DFT results

- Ga4AlAs4Sb (R3m), (11-20) surface, 4.1 Å film: DFT-HSE06 ionisation energy 5.64 eV
- LuAu3 (No. 59): DFT-HSE06 volume 19.2 Å^3/atom
- CoCu3Al5 (No. 119): DFT-PBEsol lowest q = 0 optical phonon frequency ν_opt (minus sign if imaginary) 84.77 cm⁻¹
- scheelite-type scandium vanadate (No. 88), (1 0 1) facet, 13.2 Å thin film: DFT-PBEsol electron affinity χ 4.05 eV